Simulation summary

Task: estimate the HSE06 on r2SCAN geometries result for a Ga atom (bonded to 4 O; 3.98 Å from the defect) at an O vacancy (charge 0; the missing O was bonded to 1 In, 1 Ga and 2 Zn; nearest metals In at 1.7 Å, Ga at 1.7 Å, Zn at 2.4 Å, Zn at 2.8 Å and In at 3.6 Å) in InGaZnO4 with an amorphous structure (remark: such values missed their lab check; a learned potential made the glass).
Answer: ⁷¹Ga C_Q 15.6 MHz